Calculated properties

perovskite cell of 4 SrTiO3 units with 3 of its strontium atoms replaced by barium, lowest arrangement found, (001) film at -2% biaxial strain, space group P4mm
functional: r2SCAN+rVV10
remark: not checked against measurements; for one orientation of the dopants
average distance from Ba to its bonded neighbors: 2.803 Å
shortest nearest-neighbour bond length at Ba sites: 2.751 Å
ECoN(Ba): 11.8
maximum atomic displacement of Ba relative to its ideal position: 0.11 Å
average distance from Sr to its bonded neighbors: 2.766 Å
shortest nearest-neighbour bond length at Sr sites: 2.688 Å

RP-structured Ba4Hf3O10, relaxed to zero stress, I4/mmm symmetry
functional: r2SCAN+rVV10
remark: not checked against measurements
average distance from Ba to its bonded neighbors: 2.900 Å
shortest nearest-neighbour bond length at Ba sites: 2.639 Å
ECoN(Ba): 10.3
maximum atomic displacement of Ba relative to its ideal position: 0.06 Å
average distance from Hf to its bonded neighbors: 2.083 Å
shortest nearest-neighbour bond length at Hf sites: 2.075 Å

BaSnO3 perovskite, (110) film at +2% biaxial strain, space group Cmmm
functional: r2SCAN+rVV10
remark: not checked against measurements
average distance from Ba to its bonded neighbors: 2.940 Å
shortest nearest-neighbour bond length at Ba sites: 2.880 Å
ECoN(Ba): 12.0
maximum atomic displacement of Ba relative to its ideal position: 0.00 Å
average distance from Sn to its bonded neighbors: 2.079 Å
shortest nearest-neighbour bond length at Sn sites: 2.069 Å

Ruddlesden-Popper Ba3Ti2O7, (001) film at -2% biaxial strain, space group I4/mmm
functional: r2SCAN+rVV10
remark: not checked against measurements
average distance from Ba to its bonded neighbors: 2.783 Å
shortest nearest-neighbour bond length at Ba sites: 2.756 Å
ECoN(Ba): 10.0
maximum atomic displacement of Ba relative to its ideal position: 0.02 Å
average distance from Ti to its bonded neighbors: 1.974 Å
shortest nearest-neighbour bond length at Ti sites: 1.958 Å

BaZrO3 perovskite, epitaxial (001) film, -2% in-plane biaxial strain, I4/mcm symmetry
functional: r2SCAN+rVV10
remark: not checked against measurements
average distance from Ba to its bonded neighbors: 2.901 Å
shortest nearest-neighbour bond length at Ba sites: 2.792 Å
ECoN(Ba): 11.1
maximum atomic displacement of Ba relative to its ideal position: 0.00 Å
average distance from Zr to its bonded neighbors: 2.086 Å
shortest nearest-neighbour bond length at Zr sites: 2.070 Å

Ba-doped rutile TiO2 with 1 Ba replacing Ti and 1 O vacancy per 12 formula units, most stable of the configurations tested, unstressed, P1 space group
functional: r2SCAN+rVV10
remark: not checked against measurements; the rutile cell is probably only metastable; the rutile cell is partly reconstructed; the rutile cell can't hold a distortion that may lower it
average distance from Ba to its bonded neighbors: 2.550 Å
shortest nearest-neighbour bond length at Ba sites: 2.425 Å
ECoN(Ba): 6.2
maximum atomic displacement of Ba relative to its ideal position: 1.33 Å
average distance from Ti to its bonded neighbors: 1.926 Å
shortest nearest-neighbour bond length at Ti sites: 1.700 Å

BaTiO3 perovskite, (111) film coherently strained to SrRuO3, space group R3m
functional: r2SCAN+rVV10
remark: not checked against measurements
average distance from Ba to its bonded neighbors: 2.793 Å
shortest nearest-neighbour bond length at Ba sites: 2.766 Å
ECoN(Ba): 11.9
maximum atomic displacement of Ba relative to its ideal position: 0.08 Å
average distance from Ti to its bonded neighbors: 1.953 Å
shortest nearest-neighbour bond length at Ti sites: 1.887 Å

perovskite-phase BaTiO3 with 1 calcium substituted for titanium and 1 oxygen vacancy for every 8 formula units, most stable of the configurations tested, unstressed, P1 space group
functional: r2SCAN+rVV10
remark: not checked against measurements; a lower form of the perovskite cell exists; functionals give different space groups
average distance from Ba to its bonded neighbors: 2.853 Å
shortest nearest-neighbour bond length at Ba sites: 2.645 Å
ECoN(Ba): 10.9
maximum atomic displacement of Ba relative to its ideal position: 0.16 Å
average distance from Ti to its bonded neighbors: 1.906 Å
shortest nearest-neighbour bond length at Ti sites: 1.799 Å

BaTiO3 perovskite, (110) film, +2% epitaxial strain, Cm phase
functional: r2SCAN+rVV10
remark: not checked against measurements
average distance from Ba to its bonded neighbors: 2.855 Å
shortest nearest-neighbour bond length at Ba sites: 2.775 Å
ECoN(Ba): 11.8
maximum atomic displacement of Ba relative to its ideal position: 0.13 Å
average distance from Ti to its bonded neighbors: 1.934 Å
shortest nearest-neighbour bond length at Ti sites: 1.854 Å

RP-structured Ba3Hf2O7, epitaxial (001) film, +2% in-plane biaxial strain, I4/mmm symmetry
functional: r2SCAN+rVV10
remark: not checked against measurements; functionals give different space groups
average distance from Ba to its bonded neighbors: 2.901 Å
shortest nearest-neighbour bond length at Ba sites: 2.612 Å
ECoN(Ba): 9.6
maximum atomic displacement of Ba relative to its ideal position: 0.04 Å
average distance from Hf to its bonded neighbors: 2.104 Å
shortest nearest-neighbour bond length at Hf sites: 2.059 Å

α-PbO2-type TiO2 with 1 Ba for Ti and 2 Ta for Ti in 16 formula units, lowest arrangement found, stress-free, space group C2
functional: r2SCAN+rVV10
remark: not checked against measurements; the α-PbO2-type cell is partly reconstructed; the α-PbO2-type cell's phonons weren't tested
average distance from Ba to its bonded neighbors: 2.511 Å
ECoN(Ba): 7.2
average distance from Ti to its bonded neighbors: 1.940 Å
ECoN(Ti): 5.4
average distance from Ta to its bonded neighbors: 2.025 Å
ECoN(Ta): 6.1

perovskite SrTiO3 with 1 Ba for Sr in 4 formula units, (001) film clamped to the lattice of SrRuO3, space group Pm
functional: r2SCAN+rVV10
remark: not checked against measurements; for one orientation of the dopants
average distance from Ba to its bonded neighbors: 2.793 Å
shortest nearest-neighbour bond length at Ba sites: 2.751 Å
ECoN(Ba): 11.9
maximum atomic displacement of Ba relative to its ideal position: 0.05 Å
average distance from Sr to its bonded neighbors: 2.761 Å
shortest nearest-neighbour bond length at Sr sites: 2.691 Å